First-principles data

antimony diffusion along the (10-11)[1-210] symmetric tilt grain boundary in hexagonal close-packed ruthenium by r2SCAN (remark: this method missed its lab check) → ΔE$_{seg}$ (reference: most stable solute site in bulk Ru, negative = segregation favored) -0.31 eV
B diffusion along the coincidence interface of Ru(0001) with Ta-terminated WC-type TaN(0001), matched at 16:13 surface cells, rotated by 13.9°, TaN strained by 2.2% and 2.2% by r2SCAN (remark: this method missed its lab check; an idealized interface) → ΔE$_{seg}$ (reference: most stable solute site in bulk Ru, negative = segregation favored) -1.74 eV
Re diffusion along the coincidence-site-lattice interface between Ru(0001) and Ti-terminated TiN(111), matched at 16:13 surface cells, rotated by 13.9°, TiN strained by 0.3% and 0.3% by r2SCAN (remark: this method missed its lab check; an idealized interface) → ΔE$_{seg}$ (reference: most stable solute site in bulk Ru, negative = segregation favored) -0.06 eV